Calculated properties

According to PBEsol on r²SCAN+rVV10 geometries, a short-circuited metal-insulator-metal stack (metal: Pt(111), insulator: wurtzite Al0.67Sc0.33N(0001)) (8 cation planes thick, ordered alloy with zigzag chains of the rarer cation, fcc Pt strained to fit the film, abrupt single-domain model, polarized from bottom to top, with one added H atom in the layer of cation plane 7 from the bottom, one per 55 Å², neutral cell) (remark: not checked against measurements) has a formation energy of the added H (relative to H2 at 0 K, uncorrected) of 0.11 eV.
According to PBEsol on r²SCAN+rVV10 geometries, a shorted metal-ferroelectric-metal structure of Pca2_1 Hf0.5Zr0.5O2(001) with W(110) as top and bottom electrodes (8 cation planes thick, ordered alloy, bcc W strained to fit the film, abrupt single-domain model, polarization counted from cubic fluorite, polarized from bottom to top, with one added H atom in the top electrode, one per 79 Å², neutral cell) (remark: not checked against measurements) has a formation energy of the added H (relative to H2 at 0 K, uncorrected) of 0.30 eV.